Simulation summary

Ga1 Mg2 N4 P1 (space group No. 31), hydrogen interstitial by HSE => (-/+) level relative to the valence band maximum 2.78 eV, (-/+) level's depth below the conduction band minimum 1.27 eV